First-principles data

* orthorhombic TiNbRu₂Co₂ (space group Imm2, no. 44): r²SCAN formation energy -0.1 eV per atom
* orthorhombic Ca₂HfSc₃Ir₄ (space group C222, no. 21): PBEsol formation energy -0.7 eV per atom
* TiZr3SiGe (space group P-6m2): mBEEF (remark: doubtful: it includes the strain energy of another functional's geometry) formation energy -0.6 eV per atom
* rhombohedral Pb₂Hg₂SSe₃ (space group R3m, no. 160): PET-OMat-S (machine-learned potential) formation energy -0.3 eV per atom
* hexagonal La₁₂NiAuIn₄ (space group P6̄2m, no. 189): PBEsol formation energy -0.4 eV per atom
* Nb3WTe2S2Se4 (space group Pm): r²SCAN+rVV10 formation energy -0.8 eV per atom
* cubic AgW₃ (space group Fm3̄m, no. 225): PET-OMat-S (machine-learned potential) formation energy 0.7 eV per atom
* K2CN2 (space group I4/mmm): HSE06 formation energy -0.5 eV per atom